{"formula": "amorphous InGaZnO4 (cooled at 3 K/ps)", "case": "O atom (bonded to 3 In and 1 Ga; 3.85 Å from the defect) at interstitial H (charge +1; as a hydroxyl; nearest metals Ga at 2.3 Å, Ga at 2.4 Å, In at 2.6 Å, Ga at 3.0 Å and Ga at 3.0 Å)", "xc": "r2SCAN meta-GGA", "remark": "not checked against measurements; a learned potential made the glass; without the cell's charged background, about 0.2 eV higher per unit of positive charge; with the core hole its sign may differ", "initial-state chemical shift of the O 1s binding energy from its mean in the defect-free film [eV]": 0.25, "initial-state contribution to the O 1s binding energy shift, referenced to the same atom with no defect present [eV]": 0.03}